First-principles data

We ran HSE06 on MgPtTe2Br2 (P-3m1) and found that its theoretical energy band gap is 1.00 eV. We ran r2SCAN on LiBaN (Pnma) and found that its ρ_calc is 4.72 g cm⁻³ and its energy of cohesion is 3.32 eV/atom. We ran r2SCAN on CaBeO2 (Pna21) and found that its total magnetic moment per atom is 0.00 μB/atom. We ran PBE on Fe3Sn2Sb (P6/mmm) and found that its maximum magnetic moment on an individual atom is 2.23 Bohr magnetons, its saturation magnetisation μ_0M_s is 0.00 T, its absolute value of the spin polarization at EF is 0.0 % and its energy change from FM to the most stable non-FM ordering is -2.5 meV per magnetic atom. We ran r2SCAN on La2ThO4Cl2 (I4/mmm) and found that its ρ_calc is 6.65 g cm⁻³, its formation energy with respect to competing phases is 9 meV per atom and its energy of cohesion is 6.81 eV/atom. We ran r2SCAN on rubidium tetrafluoroaluminate (RbAlF4) (Pmmn) and found that its ρ_calc is 3.83 g cm⁻³, its formation energy with respect to competing phases is -20 meV per atom and its energy of cohesion is 4.96 eV/atom. We ran PBE on ZrTaSe3 (P6322) and found that its ρ_calc is 7.58 g cm⁻³, its formation energy with respect to competing phases is 8 meV per atom, its energy of cohesion is 5.51 eV/atom and its DOS(EF) is 0.17 per eV per atom. We ran HSE06 on K2BaO2 (C2/c) and found that its volume per atom is 24.1 Å^3/atom. We ran HSE06 on PbAl(OH)2F3 (P-1) and found that its theoretical energy band gap is 5.93 eV. We ran r2SCAN on NaLiMn2Cl6 (P21212) and found that its total magnetic moment per atom is 0.00 μB/atom. We ran r2SCAN+rVV10 on NiGeSe3 (R-3) and found that its E_form is -0.26 eV/atom. We ran r2SCAN on K2O3(ClO4) (Cmcm) and found that its E_form is -0.68 eV/atom. We ran r2SCAN on CsCaAlF6 (F-43m) and found that its volume per atom is 15.9 Å^3/atom. When Ca4Be5B2N8 (Cmm2) (NSP calculation) is calculated with PBE, the ρ_calc is 2.71 g cm⁻³ and the energy of cohesion is 5.33 eV/atom. When GdAl2 (P63/mmc) is calculated with r2SCAN, the G is 63 GPa and the Young's modulus E is 150 GPa. We ran r2SCAN+rVV10 on TcCo3P2 (Pmc21) and found that its volume per atom is 11.1 Å^3/atom. In experiments on AgInS2 (chalcopyrite, I-42d), the density is 5 g/cm³ (X-ray). When silver indium sulfide (AgInS2) (I-4m2) is calculated with PBE, the ρ_calc is 2.77 g cm⁻³, the formation energy with respect to competing phases is 99 meV per atom and the energy of cohesion is 3.08 eV/atom. When Ba2SnTe4 (I-42m) is calculated with r2SCAN, the total magnetic moment per atom is 0.00 μB/atom. When cesium dicyanamide (CsC2N3) (R3) is calculated with r2SCAN, the E_form is -0.21 eV/atom. As measured, BeCO3 (phase not stated) has a formation enthalpy of -234.6 kcal/mol (298 K). When beryllium carbonate (BeCO3) (Pna21) is calculated with r2SCAN, the E_form is -2.02 eV/atom. We ran PBE on La2CeAu3Te3 (P-62m) and found that its total magnetic moment per atom is 0.00 μB/atom. We ran r2SCAN on Zr2BS (P63/mmc) and found that its volume per atom is 16.5 Å^3/atom. We ran r2SCAN on NaOsO3 (R-3) and found that its ρ_calc is 6.93 g cm⁻³, its formation energy with respect to competing phases is 26 meV per atom and its energy of cohesion is 4.95 eV/atom. We ran r2SCAN on Ca2PtRhO6 (P21/c) and found that its E_form is -1.86 eV/atom.